Compound; Space group; Case; Functional; Remark; Result
amorphous Ga-Zn oxide (Ga:Zn = 2:1); -; "O atom (neighbours Ga at 1.79 Å (which has 4 O), Ga at 1.95 Å (4 O), Zn at 1.99 Å (4 O); 2.53 Å from the defect) at an O vacancy holding one H (charge -1; as H on metal; the missing O was bonded to 3 Ga; nearest metals Ga at 1.5 Å, Ga at 2.0 Å, Zn at 2.7 Å, Ga at 2.8 Å and Zn at 3.4 Å)"; LAK ΔSCF on r²SCAN geometries; "not checked against measurements; a learned potential made the glass; metals trap two of the electrons; without the cell's charged background, about 0.2 eV higher per unit of positive charge"; O 1s core-level shift (CLS) from the mean O binding energy in the pristine film -0.74 eV
a-InGaZnO (In:Ga:Zn = 3:1:1); -; O atom (neighbours In at 2.07 Å (which has 5 O), In at 2.10 Å (6 O), In at 2.10 Å (5 O)), defect-free, quenched sample 5; r²SCAN ΔSCF; "not checked against measurements; a learned potential made the glass"; O 1s core-level shift (CLS) from the mean O binding energy in the pristine film -0.62 eV
tetragonal strontium titanium trioxide; -; Cr replacing Ti (CrTi), charge +2, atom: O with 1 Cr at 1.71 Å, 1 Ti at 2.21 Å and 4 Sr at 2.78 to 2.84 Å, 1.7 Å from the defect; r²SCAN ΔSCF; "such values missed their lab check; metastable, as the same atoms form a lower defect; less sure, as charge may have moved towards the hole"; "O 1s core-level shift relative to the same site in the perfect crystal 0.95 eV; O 1s core-level shift with respect to the site-averaged pristine bulk value 0.96 eV; ΔE_B(O 1s) due to final-state effects (vs. the same site in the pristine host) -0.71 eV"
Al2O3 on As-terminated In0.5Ga0.5As(001); -; "O atom (bonded to 3 Al at 1.76 to 1.87 Å; 3.2 Å from the defect's centre; 5.0 Å into the amorphous Al2O3 from the interface) at an O vacancy (charge 0; 2.8 Å into the amorphous Al2O3 from the interface) in a stack"; PBEsol ΔSCF on HSE06 geometries; "atoms' shifts narrowly missed their lab check; one small model of the interface; the alloy is an ordered stand-in; not converged with the cell's size"; "ΔE_B(O 1s) referenced to the average line position inside the a-Al2O3 layer without the defect -0.44 eV; O 1s ΔBE (initial-state part, ref. mean BE inside a-Al2O3 without the defect) -0.34 eV"
SiO2 on Si0.5Ge0.5(001) pseudomorphic to Si; -; "O atom (bonded to 2 Si at 1.64 to 1.66 Å with an angle of 161°; 2.6 Å from the defect's centre; 2.9 Å into the amorphous SiO2 from the interface) at an O vacancy (charge 0; 2.2 Å into the amorphous SiO2 from the interface) in a stack"; HSE06 ΔSCF; "atoms' shifts narrowly missed their lab check; one small model of the interface; the alloy is an ordered stand-in"; O 1s binding energy shift with respect to the same atom without the defect -0.31 eV
amorphous HfO2 on amorphous In3GaZn2O8; -; "O atom (bonded to 1 H at 1.01 Å, 2 Hf at 2.27 to 2.33 Å and 1 In at 2.36 Å; bonded to the added H; 0.5 Å into the amorphous HfO2 from the interface) at an O vacancy with added 2 H (charge +4; at the interface) in a stack"; HSE06 ΔSCF; "atoms' shifts narrowly missed their lab check; one small model of the interface; includes a wider rearrangement of the stack; the passivant doesn't stay bonded at the defect"; O 1s binding energy shift with respect to the same atom without the defect 2.03 eV
amorphous Al2O3 on amorphous InGaZn4O7; -; "O atom (bonded to 3 Zn at 1.84 to 2.28 Å and 1 In at 2.20 Å; 2.6 Å from the defect's centre; 2.8 Å into the amorphous InGaZn4O7 from the interface) at an O vacancy (charge +2; 2.2 Å into the amorphous InGaZn4O7 from the interface) in a stack"; HSE06 ΔSCF; "atoms' shifts narrowly missed their lab check; one small model of the interface"; ΔE_B(O 1s) referenced to the average line position inside the a-InGaZn4O7 layer without the defect 0.69 eV
amorphous In-Ga-O with In:Ga = 2:1; -; "O atom (neighbours Ga at 2.11 Å (which has 6 O), In at 2.12 Å (5 O), In at 2.18 Å (5 O), In at 2.31 Å (4 O); 3.44 Å from the defect) at an O vacancy holding one H (charge -1; as H on metal; the missing O was bonded to 2 In and 1 Ga; nearest metals In at 1.6 Å, Ga at 1.8 Å, In at 2.2 Å, In at 3.5 Å and In at 3.5 Å)"; LAK ΔSCF on r²SCAN geometries; "not checked against measurements; a learned potential made the glass; it may ionize in a larger cell; metals trap two of the electrons, and in HSE06 such forms are almost never as stable as charge +1; without the cell's charged background, about 0.2 eV higher per unit of positive charge"; O 1s core-level shift (CLS) from the mean O binding energy in the pristine film -0.27 eV
unfunctionalized (0001) face of hexagonal La2O3; -; "O atom (in C5H7O2; bonded to C, and to 2 La of the surface) of reacted acetylacetone (enol) (split into C5H7O2 (on La) and H (on O)), coverage 0.83 per nm²"; PBEsol ΔSCF on r²SCAN+rVV10 geometries; "not checked against measurements; other products may be lower; a little less sure, as it converged slowly"; O 1s core-electron binding energy (CEBE) shift referenced to O attached to C in an isolated Hacac molecule -1.14 eV
orthorhombic Hf0.5Zr0.5O2 between TiN(111) electrodes with 5.6 more O per nm²; -; "O atom (bonded to 1 Si at 1.86 Å, 2 Hf at 2.19 to 2.43 Å and 2 Ti at 2.42 to 2.43 Å; bonded to the added Si; 1.3 Å outside the electrode's outer plane that the polarization points towards) at Si on Ti's site (in the electrode's outer plane that the polarization points towards) in a stack"; LAK ΔSCF on r²SCAN geometries; "atoms' shifts narrowly missed their lab check; one small model of the interface; the oxide has a head-to-head domain wall; the shift's zero is unsure by a few tenths of an eV"; O 1s core-level shift from the average 3–5.5 Å-from-metal line of undefected orthorhombic Hf0.5Zr0.5O2 0.52 eV
non-crystalline InGaZnO4 carrying 6.9 OH per nm² of surface; -; "O atom (in C5H14NOSn; bonded to H and Sn; donating an H bond to O) of the adsorbed product of the step O-Sn(iPr)(NMe2)2* + H2O → O-Sn(iPr)(NMe2)(OH)* + HNMe2 (earlier: Sn(iPr)(NMe2)3 binds at O-H and loses NMe2 as HNMe2), coverage 0.86 per nm²"; PBEsol ΔSCF on r²SCAN+rVV10 geometries; "not checked against measurements; one small patch, and a learned potential made the glass; the surface is metastable, as it has a lower form; the product may have lower forms"; O 1s CLS relative to O coordinated to 2 H in an isolated H2O molecule -4.38 eV
a-Al2O3 on a-InGa3Zn2O8; -; "O atom (bonded to 1 Ga at 1.82 Å, 1 Zn at 1.98 Å and 1 In at 2.08 Å; 1.6 Å from the defect's centre; 3.0 Å into the amorphous InGa3Zn2O8 from the interface) at interstitial H (charge +1; 1.6 Å into the amorphous InGa3Zn2O8 from the interface) in a stack"; PBEsol ΔSCF on HSE06 geometries; "atoms' shifts narrowly missed their lab check; one small model of the interface"; "O 1s binding energy shift with respect to the same atom without the defect 0.54 eV; initial-state part of the defect-induced O 1s BE shift (same atom, with vs. without the defect) 0.56 eV; O 1s chemical shift due to final-state effects, relative to the same atom in the defect-free system -0.02 eV"
Si(001)–SiO2 interface model 3; -; "O atom (bonded to 2 Si at 1.62 to 1.64 Å with an angle of 144°; 4.1 Å from the defect's centre; 0.6 Å into the amorphous SiO2 from the interface) at a Si vacancy with added H (charge 0; spin moment 1 μB; 3.0 Å into the Si from the interface) in a stack"; r²SCAN ΔSCF on HSE06 geometries; "atoms' shifts narrowly missed their lab check; one small model of the interface; the mean of any spin-split line; atoms move off their sites"; O 1s binding energy shift with respect to the same atom without the defect 0.02 eV
a-InGaZnO (In:Ga:Zn = 1:3:2); -; "O atom (neighbours Ga at 1.79 Å (which has 4 O), Ga at 1.96 Å (5 O), In at 2.33 Å (4 O); 3.23 Å from the defect) at an O vacancy with one H 2.5 Å away (charge -1; as H on metal; the missing O was bonded to 2 In, 1 Ga and 1 Zn; the metals nearest to the vacant site are In at 1.8 Å, In at 1.9 Å, Ga at 2.3 Å, Zn at 2.5 Å and Zn at 3.7 Å)"; r²SCAN ΔSCF; "not checked against measurements; a learned potential made the glass; metals trap two of the electrons, and in HSE06 such forms are almost never as stable as charge +1; without the cell's charged background, about 0.2 eV higher per unit of positive charge"; O 1s core-level shift (CLS) from the mean O binding energy in the pristine film -0.49 eV
HfO2(-111) (monoclinic, hydroxylated, 2.3 terminal OH nm⁻² + 2.3 bridging OH nm⁻²); -; "O atom (in C3H7AlO; bonded to C and Al, and to Hf of the surface) of the adsorbed product of the step O-H* + O-AlMe(OiPr)* → (O)2Al(OiPr)* + CH4 (earlier: AlMe2(OiPr) monomer binds at O-H and loses Me as CH4), coverage 0.76 per nm²"; r²SCAN ΔSCF on r²SCAN+rVV10 geometries; "not checked against measurements; the product may have lower forms"; "BE(O 1s) − BE(O 1s of O bonded to C and Al in AlMe2(OiPr) gas) -0.12 eV; initial-state part of the O 1s shift (relative to O bonded to C and Al in gaseous AlMe2(OiPr)) 1.17 eV; final-state (screening) part of the O 1s shift (relative to O bonded to C and Al in gaseous AlMe2(OiPr)) -1.29 eV"
a-HfO2 on monolayer WS2; -; "O atom (bonded to 2 Hf at 1.92 to 1.96 Å with an angle of 137°; 4.7 Å from the defect's centre; 6.6 Å into the amorphous HfO2 from the other interface) at an O vacancy (charge 0; 5.2 Å into the amorphous HfO2 from the interface) in a stack"; PBEsol ΔSCF on HSE06+D3(BJ) geometries; "atoms' shifts narrowly missed their lab check; one small model of the interface"; "ΔE_B(O 1s) referenced to the average line position inside the a-HfO2 layer without the defect -0.51 eV; O 1s ΔBE (initial-state part, ref. mean BE inside a-HfO2 without the defect) -0.44 eV; total minus initial-state O 1s BE shift, both measured from the mean line inside the amorphous HfO2 with the defect absent -0.07 eV"
ordered Hf0.5Zr0.5O2; Pc, no. 7; Y replacing Hf neighboring Sc replacing Hf (YHf–ScHf), polar orthorhombic phase, Hf and Zr in alternate (001) planes, charge 0, atom: O with 2 Zr at 2.07 to 2.20 Å, 1 Sc at 2.09 Å and 1 Y at 2.30 Å, 2.1 Å from the defect; HSE06 ΔSCF on r²SCAN geometries; such values missed their lab check; "O 1s core-level shift relative to the same site in the perfect crystal -0.48 eV; O 1s core-level shift with respect to the site-averaged pristine bulk value -0.23 eV"
a-ZrO2 on a-Al2O3; -; "O atom (bonded to 2 Al at 1.74 Å and 1 Zr at 2.50 Å; 1.7 Å from the defect's centre; 1.8 Å into the amorphous Al2O3 from the interface) at an O vacancy (charge +2; 3.0 Å into the amorphous Al2O3 from the interface) in a stack"; r²SCAN ΔSCF on HSE06 geometries; "atoms' shifts narrowly missed their lab check; one small model of the interface; includes a wider rearrangement of the stack; includes this model's interface dipole"; ΔE_B(O 1s) referenced to the average line position inside the a-ZrO2 layer without the defect 0.92 eV
a-HfO2 on a-InGaZn4O7; -; "O atom (bonded to 4 Hf at 2.01 to 2.80 Å; 2.6 Å into the amorphous HfO2 from the interface) in a stack"; HSE06 ΔSCF; "atoms' shifts narrowly missed their lab check; one small model of the interface"; ΔBE(O 1s) vs. the amorphous HfO2 interior mean -0.28 eV
clean (110) surface of molybdenum; -; "O atom (bonded to C; one of 3 alike) of intact adsorbed Cr(CO)6, coverage 0.89 per nm²"; r²SCAN ΔSCF on r²SCAN+rVV10 geometries; "not checked against measurements; a charge-transfer final state, so the main line may lie higher"; "O 1s binding energy shift relative to O bonded to C in gas-phase Cr(CO)6 (work function of the adsorbate-free surface added) -2.51 eV; O 1s BE shift due to final-state effects, referenced to O bound to C in Cr(CO)6 vapor (WF of the adsorbate-free surface added to the BE) -2.27 eV"
a-InGaZnO (In:Ga:Zn = 2:3:1); -; "O atom (neighbours Ga at 1.84 Å (which has 4 O), In at 2.17 Å (5 O), In at 2.45 Å (5 O), In at 2.47 Å (6 O); 2.49 Å from the defect) at an O vacancy holding two H (charge 0; as two H on metals; the missing O was bonded to 1 In and 2 Ga; nearest metals Ga at 1.8 Å, In at 2.2 Å, Ga at 2.4 Å, Ga at 3.4 Å and Ga at 3.8 Å)"; r²SCAN ΔSCF; "not checked against measurements; a learned potential made the glass"; O 1s core-level shift (CLS) from the mean O binding energy in the pristine film -0.40 eV
hydroxylated monoclinic ZrO2(-111), with 4.5 bridging OH per nm²; -; O atom (bonded to C, and to Zr of the surface) of intact adsorbed acetone, coverage 0.75 per nm²; PBEsol ΔSCF on r²SCAN+rVV10 geometries; "not checked against measurements; a bond of the surface opens"; core-level O 1s binding-energy shift (relative to O bonded to C in gaseous acetone) -2.50 eV
a-HfO2 on monolayer MoS2; -; "O atom (bonded to 1 O at 1.46 Å and 3 Hf at 2.09 to 2.29 Å; 1.5 Å from the defect's centre; 2.4 Å into the amorphous HfO2 from the interface) at an O dangling bond (backed by three Hf) (charge +1; 1.5 Å into the amorphous HfO2 from the interface) in a stack"; PBEsol ΔSCF on HSE06+D3(BJ) geometries; "atoms' shifts narrowly missed their lab check; one small model of the interface; the defect has rebonded away from its first site"; "ΔE_B(O 1s) referenced to the average line position inside the a-HfO2 layer without the defect 2.64 eV; O 1s ΔBE (initial-state part, ref. mean BE inside a-HfO2 without the defect) 2.80 eV; total minus initial-state O 1s BE shift, both measured from the mean line inside the amorphous HfO2 with the defect absent -0.16 eV"
a-InGaZnO (In:Ga:Zn = 5:1:6); -; O atom (of those within 4 Å) whose 1s level changes most at interstitial H (charge -1); r²SCAN ΔSCF; "not checked against measurements; a learned potential made the glass; without the cell's charged background, about 0.2 eV higher per unit of positive charge; some sites include a lasting rearrangement of the glass; most sites probably have a lower form"; "average O 1s binding energy shift of 28 sites with respect to the O average in the defect-free film -0.08 eV; O 1s core-level binding energy shift relative to the O average in the defect-free film (minimum over 28 sites) -0.91 eV; O 1s core-level shift (CLS) from the mean O 1s BE of the defect-free film, maximum across 28 sites 0.83 eV; O 1s core-level shift (CLS) from the mean O 1s binding energy of the defect-free film, averaged over the 5 sites with 1 In and 3 Zn nearest neighbours 0.01 eV"